Calculated properties

r2SCAN run on B₈SbAs₇ [F4̄3m] finished: bulk modulus K = 134 GPa
r2SCAN run on La3Ge5 [P-62m] finished: rigidity modulus = 46 GPa, Young's modulus E = 113 GPa
r2SCAN run on ZnSn(BO₃)₂ [R3̄] finished: electronic dielectric permittivity ε_el (r2SCAN meta-GGA) = 3.47
r2SCAN run on Mg3Sc6Zr2Te14Se2 [R3m] finished: ρ_calc = 4.85 g/cm^3, decomposition energy ΔE_d (compound minus competing phases) = 30 meV atom⁻¹, E_coh per atom = 4.17 eV/atom